Crystal; Space group; System; Theory; E_surf [J m⁻²]
MgZnO2; Cmmm; (100) surface, 15.5 Å film; rigid-ion Morse (force field); 2.90